First-principles data

We ran SevenNet-l3i5 (machine-learned potential) on InGa2P2As (space group Cm, monoclinic) and found that its Θ_D (elastic) is 320.2 K. We ran SevenNet-0+D3(BJ) (machine-learned potential) on In2SiGeO7 (space group Imma, orthorhombic) and found that its Θ_D (elastic) is 544.7 K. We ran PBE on KRbHfCl6 (space group F-43m, cubic) and found that its Θ_D (elastic) is 140.2 K. We ran MACE-MPA-0 (machine-learned potential) on Ta4Si3C (space group Pm-3m) and found that its Θ_D (elastic) is 400.2 K. We ran PET-MAD-S 1.6 (machine-learned potential) on Hg2ZnS3 (space group Imm2, orthorhombic) and found that its Θ_D (elastic) is 196.6 K. When Zn2SO (space group P-4m2) is calculated with PBEsol+D3, the Θ_D (elastic) is 359.5 K. When In3Sb2P (space group I-4m2, tetragonal) is calculated with PET-OMat-S (machine-learned potential), the Θ_D (elastic) is 213.9 K. When Mn2Fe3Co3 (space group R-3m) is calculated with PET-OMat-S (machine-learned potential), the Θ_D (elastic) is 473.6 K. We ran RPBE on TaNbTe8 (space group P422) and found that its Θ_D (elastic) is 175.8 K. We ran PET-OMAD-S (machine-learned potential) on Ga2Al2As3Sb (space group Pmm2) and found that its Θ_D (elastic) is 312.4 K. We ran rigid-ion Morse (force field) on Mg3ZnGe4O12 (space group C2, monoclinic) and found that its Θ_D (elastic) is 450.1 K. We ran SevenNet-l3i5+D3(BJ) (machine-learned potential) on InAlO3 (space group Imma, orthorhombic) and found that its Θ_D (elastic) is 618.5 K. When MgMn6Al2GaAs3 (space group P-6m2, hexagonal) is calculated with PET-OMat-S (machine-learned potential), the Θ_D (elastic) is 455.6 K. When WMoSi4 (space group P21/m, monoclinic) is calculated with PBE, the Θ_D (elastic) is 658.6 K. We ran PBE on NiCu2Al (space group P3m1) and found that its Θ_D (elastic) is 397.2 K. We ran rigid-ion Morse (force field) on Al4SnSiO10 (space group Amm2, orthorhombic) (remark: doubtful: it relaxed to a cell whose proportions differ from the given one's by over 8%) and found that its Θ_D (elastic) is 647.2 K. We ran SevenNet-0 (machine-learned potential) on Pt3CoSi4 (space group P21/m, monoclinic) and found that its Θ_D (elastic) is 248.5 K. When AlGa3As4 (space group Pm-3m, cubic) is calculated with PET-OMat-S (machine-learned potential), the Θ_D (elastic) is 267.6 K. We ran PBEsol on PtNi3Al4 (space group Cmmm, orthorhombic) and found that its Θ_D (elastic) is 425.5 K. When Cd4Te3Se (space group P-43m) is calculated with PBE, the Θ_D (elastic) is 163.9 K. When Cd2Zn4S3Se3 (space group Cm) is calculated with Stillinger-Weber (force field), the Θ_D (elastic) is 311.6 K. When Mg3CdO4 (space group Pm-3m, cubic) is calculated with r2SCAN, the Θ_D (elastic) is 671.7 K. When LuScGa2O6 (space group P-3m1, trigonal) is calculated with MACE-MPA-0 (machine-learned potential), the Θ_D (elastic) is 511.5 K. We ran PET-OMAD-S (machine-learned potential) on ScInGaAlSe6 (space group R3, rhombohedral) and found that its Θ_D (elastic) is 246.0 K.